First-principles data

Ca2NiC4 (space group Ibam) by HSE → calculated electronic band gap 0.64 eV
PbMn2SnO6 (space group R3) by HSE → calculated electronic band gap 1.57 eV
Sr<sub>12</sub>Mn<sub>6</sub>O<sub>23</sub> (space group P-1) by HSE → calculated electronic band gap 1.87 eV
CdIn2S4 (space group Fd-3m) by HSE → calculated electronic band gap 2.21 eV; vs experimental value: band gap 2.2 eV (spinel, 298 K, indirect)